Calculated properties

Calculations on the (1 1 0) surface of RhAuCuZn [F-43m] (10.6 Å thick film) with HSE06 yield a DOS within ~0.2 eV of E_F of 0.209 states/eV per atom.

With r²SCAN+SOC, we obtain for the (11-20) surface of Y2C electride [R-3m] (10.7 Å film) a DOS within ~0.2 eV of E_F of 0.818 states/eV per atom.

Calculations on the (1 0 0) surface of AgCu [P4/nmm] (4.3 Å thick film) with vdW-DF-C09 yield a DOS within ~0.2 eV of E_F of 0.257 states/eV per atom.

Calculations on the (001) surface of Zr5S2 [C2/c] (9.6 Å film) with r²SCAN yield a DOS within ~0.2 eV of E_F of 0.873 states/eV per atom.

Calculations on the (1 1 0) surface of TiTaNbIr [F-43m] (13.4 Å thick film) with r²SCAN+SOC yield a DOS within ~0.2 eV of E_F of 0.822 states/eV per atom.

With r²SCAN+SOC, we obtain for MgScAu2 [Fm-3m] a DOS within ~0.2 eV of E_F of 0.480 states/eV per atom and a Fermi velocity averaged over the Fermi surface of 6.947 10⁵ m/s.

Calculations on a (100) surface slab of La3Ir (about 11 Å thick, with yttrium in place of the outermost lanthanum) with HSE06 yield a DOS within ~0.2 eV of E_F of 0.962 states/eV per atom.

With HISS, we obtain for PdAu3Al [C2/m] a DOS within ~0.2 eV of E_F of 0.226 states/eV per atom.

With HSE12, we obtain for the (10-10) surface of B8 AlP (12.4 Å thick film) a DOS within ~0.2 eV of E_F of 0.061 states/eV per atom.

Calculations on Nb3Al2 [P4/mbm] with HSE06 yield a DOS within ~0.2 eV of E_F of 0.295 states/eV per atom.

With r²SCAN, we obtain for RhCo2 [P4/nmm] a DOS within ~0.2 eV of E_F of 1.086 states/eV per atom, a degree of spin polarisation around E_F of -40.61 % and a maximum atom-resolved spin moment of 2.000 μ_B.

With HSE06, we obtain for the (1 0 0) surface of Sr3Cu2Ga7 [C2/m] (9.1 Å thick film) a DOS within ~0.2 eV of E_F of 0.371 states/eV per atom.

With PBEsol, we obtain for the (1 0 0) surface of YNi2Zn4 [I4/mmm] (9.5 Å thick film) a DOS within ~0.2 eV of E_F of 0.561 states/eV per atom.

With MS-PBEl, we obtain for the (0 1 0) surface of MnFeB2 [Amm2] (8.7 Å thick film) a DOS within ~0.2 eV of E_F of 0.416 states/eV per atom, a degree of spin polarisation around E_F of -11.00 % and a maximum atom-resolved spin moment of 3.436 μ_B.

Calculations on the (100) surface of Ta4W [I4/m] (10.9 Å film) with PBEsol yield a DOS within ~0.2 eV of E_F of 1.029 states/eV per atom.

With PBEsol, we obtain for SrMgZn2Si2 [P-3m1] a DOS within ~0.2 eV of E_F of 0.223 states/eV per atom, a VRH shear modulus G of 33.64 GPa, an E_VRH of 84.89 GPa, a C11 of 141.0 GPa, a C12 of 45.69 GPa and a C13 of 40.38 GPa.

Calculations on a (110) surface slab of Ta4WRu (about 9 Å thick, with osmium in place of the outermost ruthenium) with r²SCAN yield a DOS within ~0.2 eV of E_F of 0.678 states/eV per atom.

Calculations on the (1 0 0) surface of TaCo4Ga3 [I4/mmm] (10.2 Å thick film) with PBEsol yield a DOS within ~0.2 eV of E_F of 0.631 states/eV per atom, a degree of spin polarisation around E_F of 13.22 % and a maximum atom-resolved spin moment of 0.264 μ_B.

With PBEsol, we obtain for La2PtGa [P21/m] a DOS within ~0.2 eV of E_F of 0.985 states/eV per atom.

With r²SCAN, we obtain for TiSe2 [R-3m] a DOS within ~0.2 eV of E_F of 0.215 states/eV per atom and a Fermi velocity averaged over the Fermi surface of 3.549 10⁵ m/s.

Calculations on RuIr [P-3m1] with WC yield a DOS within ~0.2 eV of E_F of 0.887 states/eV per atom and a Fermi velocity averaged over the Fermi surface of 5.148 10⁵ m/s.

With LDA, we obtain for the (001) surface of AmP [Fm-3m] (11.2 Å film) a DOS within ~0.2 eV of E_F of 1.574 states/eV per atom, a degree of spin polarisation around E_F of 98.75 % and a maximum atom-resolved spin moment of 5.775 μ_B.

With r²SCAN, we obtain for the (11-20) surface of Nb3MoAl2C2 [P3m1] (4.6 Å film) a DOS within ~0.2 eV of E_F of 0.436 states/eV per atom.

Calculations on a (001) film of Ca2PtAs2 (about 10 Å thick (on the ordered crystal's own axes)) with r²SCAN yield a DOS within ~0.2 eV of E_F of 0.509 states/eV per atom.